Simulation summary

CeCr4Mn3O12 (Im-3) by GGA-PBEsol (remark: not the ground state) → unit-cell parameter a 7.330 Å